With Boltzmann equation in PET-MAD, on a structure that the potential relaxed and DFT didn't, we obtain for Mg2SeS [P3m1] (temperature: 300) a share of the lattice thermal conductivity that is tunnelling between modes at 300 K by the Boltzmann equation in a learned potential of 0.29 %, a share of the heat-carrying phonons' scattering that is by four-phonon collisions at 300 K by the Boltzmann equation in a learned potential of 11.4 %, a free path beyond which half of the heat is carried at 300 K by the Boltzmann equation in a learned potential of 73.8 nm, a lattice thermal conductivity along a at 300 K by the Boltzmann equation in a learned potential of 21.67 W/(m K), a lattice thermal conductivity along b at 300 K by the Boltzmann equation in a learned potential of 21.67 W/(m K) and a lattice thermal conductivity along c at 300 K by the Boltzmann equation in a learned potential of 15.53 W/(m K).
Calculations on Ca3LaIn4 [R-3m] with r2SCAN yield a calculated band gap of 0.00 eV.
With phonons at Γ and the response to a field (r2SCAN), we obtain for TiPdPb [F-43m] (temperature: 600, bands: hse06, carriers: electrons, doping: 19) a static permittivity, as AMSET was given it of 30.7 and a polar phonon's effective energy of 27 meV.
With r2SCAN, we obtain for the (11-20) surface of LiVO3 (lithium metavanadate) [R3c] a surface energy of 0.85 J/m2.